Q: What does ωB97X-D3(BJ) give for the product complex of the gas-phase protolysis Sc(Me-amd)3 + HCl → Sc(Me-amd)2Cl + HMe-amd (singlet; HMe-amd: N,N'-dimethylacetamidine, Me-amd: N,N'-dimethylacetamidinate)?
A: The S_rel (298 K, 1 bar, separated reactants as zero) is -154.4 J/(mol K) and the q_Hirshfeld (first reactant fragment) is 0.22 e.

Q: What does TASK give for a Si dangling bond (backed by three Si, a centre of the Pb family) with N in place of the Si near the interface of Si2N2O/Si(001) (Si side of interface 1, d = 0.9 Å) (remark: one site in one model; one charge is only metastable; the same calculation in HSE06 missed its lab check)?
A: The E(-1/-2) − E_V, with E_V of Si is 1.03 eV.

Q: What does DFT-r2SCAN give for titanium disilicide in #63 (C49 structure, axes a < c < b, uniaxial tension along [010], other stresses relaxed)?
A: The transverse strain ε_⊥ orthogonal to [100] and the load under an applied tensile strain of 15% is -1.7 %, the transverse strain ε_⊥ orthogonal to [100] and the load under an applied tensile strain of 17.5% is -2.0 %, the transverse strain ε_⊥ orthogonal to [100] and the load under an applied tensile strain of 20% is -2.5 %, the transverse strain ε_⊥ orthogonal to [100] and the load under an applied tensile strain of 22.5% is -2.9 %, the transverse strain ε_⊥ orthogonal to [100] and the load under an applied tensile strain of 23.8% is -3.2 % and the transverse strain ε_⊥ orthogonal to [100] and the load under an applied tensile strain of 25% is -3.6 %.

Task: estimate the r2SCAN on HSE06 geometries result for a substitutional vanadium impurity at the Ti site in antiferrodistortive STO (charge -1, spin 1, about C1 symmetry, nucleus: O with 1 Ti at 1.93 Å, 1 V at 1.96 Å and 4 Sr at 2.68 to 2.81 Å, 1.96 Å from the atom with the most spin) (remark: some of the distortion may be the host's own; in a test radical the isotropic part was over 25% off the all-electron value).
Answer: Fermi contact hyperfine coupling a_iso of ¹⁷O 2.23 MHz and axial component of the ¹⁷O hyperfine tensor, (A∥ − A_iso)/2 -1.60 MHz

Task: estimate the PBEsol on rescaled r2SCAN geometries result for a free-standing 1.51 nm diameter [001] nanowire of NiSi in Pnma (84 atoms per repeat, as Ni42Si42) (remark: not checked against measurements; partly reconstructed from the ideal cut).
Answer: excess energy with respect to bulk at 0 K 0.422 eV/atom and effective surface energy γ_eff at 0 K (excess energy per nominal area) 2.16 J m⁻²

Q: What does HSE06+D3(BJ) give for V_O + F near the interface of amorphous HfO2 on single-layer WS2 (at a depth of 1.1 Å in amorphous HfO2 from interface 1) (remark: one site in one model; not checked against measurements)?
A: The fluorine binding energy (positive when bound, relative to the free atom) for a charge-conserving reaction at q = +1 is 7.14 eV.

Q: What does PBEsol on HSE06 geometries give for a substitutional Ca impurity at the Si site in 4H-silicon carbide (4H polytype, charge 0, spin 1, on the quasi-cubic site of Si, about Cs symmetry, nucleus: C with 3 Si at 1.84 to 1.86 Å and 1 Ca at 2.24 Å, with the most spin, mean of 2 alike)?
A: The isotropic ¹³C hyperfine coupling constant is 19.8 MHz, the dipolar ¹³C hyperfine coupling constant T (A∥ = a_iso + 2T) is 21.6 MHz and the net unpaired spin inside the atomic Voronoi polyhedron is 0.459 electrons.

Task: estimate the r2SCAN with HSE06 band edges result for Ag in an interstitial position in normal spinel magnesium aluminum oxide (remark: a lower state may be missing).
Answer: ZPL (e⁻ capture at q = +2) 5.47 eV, reorganization energy for electron capture by the q = +2 defect 1.11 eV, average phonon energy for electron capture in charge state +2 81 meV, lower-bound Huang-Rhys factor for capture of an electron by the defect with charge +2 13.7, classical electron capture barrier for charge state +2 4.26 eV and emission FWHM at room temperature for electron capture in charge state +2 0.74 eV

Task: estimate the r2SCAN on HSE06 geometries result for the C-Sr pair (C_O–Sr_Hf) in HZO in #7 (polar orthorhombic phase, Hf and Zr in alternate (001) planes, charge -1, spin 1/2, on the O site with 2 Hf and 1 Zr at a mean 2.11 Å, about C1 symmetry, nucleus: Zr with 7 O at 2.05 to 2.30 Å, 3.55 Å from the atom with the most spin) (remark: the isotropic part lacks core polarization; in a test radical the isotropic part was over 25% off the all-electron value).
Answer: axial hyperfine parameter b of ⁹¹Zr (defined by A∥ = a + 2b) -1.30 MHz

Q: What does LAK on r2SCAN geometries give for an O atom (bonded to 1 In and 2 Ga; 2.78 Å from the defect) at an O vacancy (charge +2; the missing O was bonded to 3 Ga; nearest metals Ga at 1.7 Å, Ga at 2.1 Å, Ga at 2.2 Å, Ga at 2.5 Å and Ga at 3.3 Å) in amorphous ternary oxide containing indium and gallium in a mole ratio of 1 to 5 (remark: such values missed their lab check; a learned potential made the glass)?
A: The C_Q(¹⁷O) is 5.00 MHz.

Task: estimate the DFT-r2SCAN result for a Te-on-Cd antisite in cadmium telluride (defect charge of +2).
Answer: Bader partial charge q on one tellurium atom lying 0.0 Å from the defect center 0.39 e, average partial charge from Bader analysis of 4 tellurium atoms 3.0 Å away from the defect center -0.41 e, average partial charge from Bader analysis of 10 cadmium atoms 4.7 Å away from the defect center 0.59 e and Bader partial charge q on one cadmium atom lying 4.8 Å from the defect center 0.59 e

Task: estimate the DFT-r2SCAN result for an O vacancy holding one H (charge 0; as H on metal; the missing O was bonded to 3 Ga and 1 Zn; nearest metals Ga at 1.6 Å, Ga at 1.9 Å, Ga at 2.0 Å, Zn at 2.6 Å and Ga at 3.5 Å) in amorphous ternary oxide containing gallium and zinc in a mole ratio of 5 to 1 (remark: not checked against measurements; a learned potential made the glass; this form is never the stable one in HSE06).
Answer: RMS field spread σ_B of the whole In, Ga and H EPR hyperfine pattern about its center of gravity 86.2 mT, root-mean-square width of the entire electron spin resonance spectrum arising from indium, gallium and hydrogen hyperfine interactions (neglecting the nucleus that broadens it most) 25.4 mT and fractional spin participation ratio in a supercell of approximately 170 atoms 0.039